Computed values

| Crystal | System | Theory | Remark | Result |
|---|---|---|---|---|
| low-density a-InGaZnO4 model with ρ = 5.24 g·cm⁻³ | O atom (bonded to 1 In, 1 Ga and 1 Zn; 3.07 Å from the defect) at an O vacancy with one H 2.6 Å away (charge -1; as H on metal; the missing O was bonded to 2 In and 2 Zn; the metals nearest to the vacant site are In at 1.6 Å, In at 2.0 Å, Zn at 2.2 Å, Zn at 2.3 Å and Ga at 3.4 Å) | HSE06 on r2SCAN geometries | such values missed their lab check; a learned potential made the glass; metals trap two of the electrons, and in HSE06 such forms are almost never as stable as charge +1 | NQCC C_Q for ¹⁷O -4.89 MHz |
| amorphous gallium zinc oxide with an atomic Ga:Zn ratio of 2:1 | O atom (bonded to 2 Ga and 1 Zn; 2.54 Å from the defect) at an O vacancy with one H 3.5 Å away (charge -1; as H on metal; the missing O was bonded to 2 Ga and 1 Zn; the metals nearest to the vacant site are Ga at 1.3 Å, Ga at 1.8 Å, Zn at 2.1 Å, Ga at 3.2 Å and Ga at 3.5 Å) | r2SCAN | such values missed their lab check; a learned potential made the glass; metals trap two of the electrons | NQCC C_Q for ¹⁷O 4.22 MHz; asymmetry ηQ of the quadrupole coupling tensor 0.69 |
| amorphous In-Ga-Zn oxide (In:Ga:Zn = 2:3:1) | O atom (bonded to 3 Ga at 1.86 to 1.89 Å), defect-free, quenched sample 3 | r2SCAN | such values missed their lab check; a learned potential made the glass | NQCC C_Q for ¹⁷O 5.18 MHz; asymmetry ηQ of the quadrupole coupling tensor 0.62 |
| amorphous In-Ga-Zn oxide (In:Ga:Zn = 5:1:3) | O atom (bonded to 2 In and 1 Zn at 1.91 to 2.02 Å), defect-free, quenched sample 5 | r2SCAN | such values missed their lab check; a learned potential made the glass | NQCC C_Q for ¹⁷O 5.70 MHz; asymmetry ηQ of the quadrupole coupling tensor 0.44 |
| amorphous Ga-Zn oxide (Ga:Zn = 1:2) | O atom (bonded to 1 Ga and 3 Zn; 3.79 Å from the defect) at an O vacancy (charge +2; the missing O was bonded to 2 Ga and 2 Zn; nearest metals Zn at 2.1 Å, Ga at 2.5 Å, Ga at 2.6 Å, Ga at 2.6 Å and Zn at 2.7 Å) | r2SCAN | such values missed their lab check; a learned potential made the glass | NQCC C_Q for ¹⁷O -2.00 MHz; asymmetry ηQ of the quadrupole coupling tensor 0.52 |
| amorphous indium gallium oxide with an atomic In:Ga ratio of 2:1 | O atom (bonded to 2 In and 1 Ga at 1.81 to 2.25 Å), quenched, defect-free, sample ID 6 | r2SCAN | such values missed their lab check; a learned potential made the glass | NQCC C_Q for ¹⁷O -5.72 MHz; asymmetry ηQ of the quadrupole coupling tensor 0.82 |
| amorphous InGaZnO_x (In/Ga/Zn molar ratio 1/1/2) | O atom (bonded to 1 In and 3 Zn; 2.50 Å from the defect) at interstitial H (charge -1; as H on metal; nearest metals Zn at 1.8 Å, Zn at 1.8 Å, Zn at 2.5 Å, Zn at 2.7 Å and In at 3.0 Å) | LAK on r2SCAN geometries | such values missed their lab check; a learned potential made the glass; usually not the lowest form at this charge | NQCC C_Q for ¹⁷O 3.68 MHz |
| amorphous indium gallium oxide with an atomic In:Ga ratio of 1:1 | O atom (bonded to 1 In and 3 Ga; 2.91 Å from the defect) at interstitial H (charge -1; as a hydroxyl; nearest metals Ga at 2.3 Å, In at 2.6 Å, In at 2.7 Å, Ga at 2.7 Å and Ga at 2.7 Å) | r2SCAN | such values missed their lab check; a learned potential made the glass; metals trap two of the electrons, and in HSE06 such forms are almost never as stable as charge +1; includes a lasting rearrangement of the glass | NQCC C_Q for ¹⁷O 2.55 MHz; asymmetry ηQ of the quadrupole coupling tensor 0.86 |